Calculated properties

Compound, Space group, Case, Method, Remark, Specific surface energy [J m-2]
Fe5Ga, "Cmmm, #65", (010) facet, r²SCAN, -, 2.0
Mn3WO6, "R-3, #148", (11-20) facet, r²SCAN+U, may be polar, 1.2
Cr3Si-type Nb3Sb, -, (100) facet, GGA-PBEsol, -, 2.3
ScPd, Pm-3m, (110) surface, r²SCAN, -, 1.3
Gd3AlO, "Pm-3m, #221", (110) facet, r²SCAN, -, 1.2
MgZnSnO4, "Imma, #74", (110) facet, r²SCAN, -, 1.3
Ga7Ru(BF4)8, P1, (01-1) surface, r²SCAN, -, 0.1
Li2Mg2Cu, "R-3m, #166", (11-20) facet, LDA, -, 0.9
SrLaAl, "P63/mmc, #194", (0001) facet, r²SCAN, -, 0.7
Cs4CaF6, R-3c, (10-11) surface, r²SCAN+rVV10, -, 0.4
Ag2InBS4, "I-4, #82", (101) facet, r²SCAN+rVV10, -, 0.5
Y3CuGe2, "Pnma, #62", (102) facet, r²SCAN+rVV10, -, 1.5
AgBS2, "I-42d, #122", (211) facet, r²SCAN, -, 0.3
Hf14ZrWO32, P1, (01-2) surface, r²SCAN, -, 1.5
Sc2Ta3Ge4, Pnma, (011) surface, r²SCAN, -, 1.9
Sc3As2Se, "Immm, #71", (105) facet, r²SCAN, -, 0.8